Computed values

| formula | symmetry | system | theory | remark | top zone-centre optical mode [1/cm] |
|---|---|---|---|---|---|
| VNb2W3 | P4/mmm | - | HSE06 | without LO-TO splitting | 314 |
| Sn4S7Te | R3m | - | LDA | without LO-TO splitting | 307 |
| hexagonal Ti3Co2Ga3 | P-62m | - | MACE-MPA-0 (machine-learned potential) | without LO-TO splitting | 235 |
| La2N | P4/mmm | - | LDA | without LO-TO splitting | 273 |
| monoclinic MgBe2Se3 | Cc | - | PET-OMAD-S (machine-learned potential) | without LO-TO splitting | 514 |
| Cd3HgZn2Te6 | P3m1 | - | HSE06 | without LO-TO splitting | 188 |
| cubic Cs2RbAsF6 | Fm-3m | - | SOGGA | without LO-TO splitting | 478 |
| VRuGe | P-6m2 | - | HSE06 | without LO-TO splitting | 298 |
| ScPtLi2 | P4/mmm | at 10 GPa | r²SCAN | without LO-TO splitting | 484 |
| monoclinic TlSiTe3 | C2/m | - | r2SCAN+rVV10 | without LO-TO splitting | 452 |
| GeSn2 | P3m1 | +1.5% uniaxial strain along [0001] | PBEsol | without LO-TO splitting | 216 |
| tetragonal Zn4NiAu | P4/mmm | same cell size and shape as Pt4NiAu | r²SCAN | without LO-TO splitting | 201 |
| tetragonal Cs2SrH4 | I4/mmm | same cell size and shape as Cs2CaH4 | PBEsol | without LO-TO splitting | 1339 |
| tetragonal CeNI | P4/nmm | - | r2SCAN+D3(BJ) | without LO-TO splitting | 546 |
| tetragonal RbK2ReO4 | I-4 | -0.8% equibiaxial strain in (001) | SevenNet-0 (machine-learned potential) | without LO-TO splitting | 760 |
| hcp copper | - | - | PET-OMAD-S (machine-learned potential) | without LO-TO splitting | 255 |
| monoclinic Zn3CdSSeTe2 | Cm | - | LDA | without LO-TO splitting | 300 |
| hexagonal CsLuSe2 | P6_3/mmc | same cell size and shape as CsLuS2 | r²SCAN | without LO-TO splitting | 219 |
| monoclinic Ru2TiMoSi4 | Pm | - | PBEsol | without LO-TO splitting | 481 |
| hexagonal TiPtAl | P6_3/mmc | -1.2% uniaxial deformation along [11-20] | PBEsol | without LO-TO splitting | 354 |
| hexagonal HfNb2 | P-6m2 | - | PBEsol | without LO-TO splitting | 194 |
| tetragonal Ba2ZnTe2F2 | P-4m2 | - | PBEsol | without LO-TO splitting | 255 |
| InB3Sb2As2 | Amm2 | - | SevenNet-0 (machine-learned potential) | without LO-TO splitting | 581 |
| orthorhombic GaAlB2Sb4 | Amm2 | - | r²SCAN | without LO-TO splitting | 528 |
| rhombohedral KMgZnBO3Br2 | R3 | - | PBE0 | without LO-TO splitting | 1283 |
| monoclinic In2Sn | C2/m | - | PET-OMAD-S (machine-learned potential) | doubtful: it relaxed to a cell whose proportions differ from the given one's by over 8%; without LO-TO splitting | 104 |
| orthorhombic Sc2AlN3 | Pmmm | - | LDA | without LO-TO splitting | 746 |
| orthorhombic AgAuCuZn | Pmmm | - | SevenNet-l3i5 (machine-learned potential) | without LO-TO splitting | 165 |
| rhombohedral MgLu2HfO6 | R3 | - | MACE-MPA-0 (machine-learned potential) | without LO-TO splitting | 643 |
| tetragonal CeSnO4 | P4/mmm | - | HISS | without LO-TO splitting | 676 |
| beta-MoGe2 | I4/mmm | +1.6% uniaxial strain along [001], other dimensions held | HSE06 | without LO-TO splitting | 268 |
| cubic MgScPtZn | F-43m | - | r²SCAN | without LO-TO splitting | 275 |